[HSE06] LaNi2B2 (C2/c) (remark: doubtful: it includes the strain energy of another functional's geometry): E_form = -0.44 eV atom⁻¹
[r²SCAN] HfZnNiAl (P63mc): E_form = -0.48 eV atom⁻¹
[PBEsol] Sr2BiNbO6 (R-3): C13 = 77.03 GPa, C33 = 178.1 GPa, C44 = 26.75 GPa, ν (Hill average) = 0.368, speed of sound (longitudinal, polycrystalline) = 5.234 km/s, transverse wave speed c_T in a polycrystalline solid = 2.391 km/s
[optB88-vdW] TaNiB (Cmcm): density of states within about 0.2 eV of the Fermi energy = 0.348 states/eV per atom
[r²SCAN] CsVOBrCl3 (P1): calculated E_g (direct) = 1.170 eV
[PBEsol] ZnAgGaTe3 (Cm) (remark: without LO-TO splitting): highest Γ-point phonon frequency = 215 cm^-1
[LDA] Ta2NbMn3Co3Ga3 (Imm2): density of states within about 0.4 eV of the Fermi energy = 0.577 states/eV per atom
[r2SCAN+rVV10] ScAlTa2O8 (P2/m): directionally averaged hole effective mass (harmonic mean) = 1.838 m_e
[PBEsol] VRuRhPt (Pmmm): mass per unit volume = 13.79 g/cm³, average nearest-neighbour interatomic distance = 2.651 Å, a-axis lattice constant = 3.736 Å, lattice constant b = 3.761 Å, unit-cell parameter c = 3.856 Å, mean V-site bond distance (CN = 12) = 2.676 Å
[PBEsol] InAuSn (I4/mmm): lowest zone-center optical phonon frequency (negative if imaginary) = 16.26 cm^-1
[MACE-MPA-0 (machine-learned potential)] Mg2Ta2Ti (I4/mmm) (remark: without LO-TO splitting): highest Γ-point phonon frequency = 182 cm^-1
[r2SCAN+D4] BaMg2As2O8 (R-3), at 1.5 GPa (remark: without LO-TO splitting): highest Γ-point phonon frequency = 918 cm^-1
[HSE06] RbTlCuAuI4 (C2), -1% uniaxial strain along [100]: V/N = 42.5 Å3/atom
[HISS] SrZnWO5 (C2/c): calculated E_g (direct) = 4.840 eV, Hill-averaged shear modulus G_H = 43.28 GPa, E_VRH = 115.2 GPa, ν (Hill average) = 0.331, speed of sound (longitudinal, polycrystalline) = 5.175 km/s, transverse wave speed c_T in a polycrystalline solid = 2.601 km/s
[r²SCAN] HfNbC2 (R3m), on the lattice of TiNbC2: lowest zone-center optical phonon frequency (negative if imaginary) = 163.8 cm^-1
[r²SCAN] SnSi3 (P-6m2), on the lattice of GeSi3: average nearest-neighbour interatomic distance = 2.324 Å, mean Sn-site bond distance (CN = 4) = 2.454 Å
[HSE06+BSE] Ba2ZrPbO6 (Fm-3m), +1% uniaxial strain along [111]: refractive index at λ = 589 nm from the Bethe–Salpeter equation = 2.233
[MACE-MPA-0 (machine-learned potential)] Si5C (P3m1), +1.6% biaxial strain in the (0001) plane: lowest zone-center optical phonon frequency (negative if imaginary) = 98.16 cm^-1
[LDA] K2OsO2Br3Cl (Fmm2): highest zone-center phonon frequency of the computed cell = 941.9 cm^-1
[LDA] Zr2TiS3H3Br3 (Cm): V/N = 16.1 Å3/atom
[WC] GeHfO3 (R3m): effective mass of electrons = 0.62 m_e
[DSH] Y2WN4 (Fddd): calculated band gap = 2.62 eV
[BEEF-vdW] Mo2PtAg (Pmm2): V/N = 16.0 Å3/atom
[PBEsol] TiVC (I41md): lowest zone-center optical phonon frequency (negative if imaginary) = 206.6 cm^-1, basal-plane resistivity due to electron-phonon scattering at 300 K = 43.50 uOhm cm, phonon-limited electrical resistivity ρ_c at 300 K = 131.4 uOhm cm, λ_ep = 0.346, conduction-electron mean free path at 300 K = 3.057 nm